Within DFT-r2SCAN, 2H-CuYO2 is found to have a BTE-calculated LTC along the a axis at room temperature using r2SCAN of 19.79 W m⁻¹ K⁻¹, a lattice thermal conductivity along the b axis at room temperature (BTE, r2SCAN) of 19.79 W m⁻¹ K⁻¹, a c-axis κ_lat at room temperature from first-principles Boltzmann transport (r²SCAN) of 27.86 W m⁻¹ K⁻¹, a phonon mean free path at 50% cumulative lattice thermal conductivity at room temperature (BTE, r2SCAN) of 186.3 nm, an isotopically pure average lattice thermal conductivity at room temperature (r2SCAN, BTE) of 22.86 W m⁻¹ K⁻¹ and a proportion of heat-carrying phonon scattering due to four-phonon interactions in an r2SCAN BTE calculation at room temperature of 14.0 %. Ga4GeAs2Te (space group I-42m) was studied in r²SCAN+rVV10, where its BTE-calculated LTC along the a axis at room temperature using r2SCAN equals 17.41 W m⁻¹ K⁻¹, its lattice thermal conductivity along the b axis at room temperature (BTE, r2SCAN) equals 17.41 W m⁻¹ K⁻¹, its c-axis κ_lat at room temperature from first-principles Boltzmann transport (r²SCAN) equals 15.24 W m⁻¹ K⁻¹, its phonon mean free path at 50% cumulative lattice thermal conductivity at room temperature (BTE, r2SCAN) equals 150.4 nm, its isotopically pure average lattice thermal conductivity at room temperature (r2SCAN, BTE) equals 17.12 W m⁻¹ K⁻¹ and its proportion of heat-carrying phonon scattering due to four-phonon interactions in an r2SCAN BTE calculation at room temperature equals 9.5 %.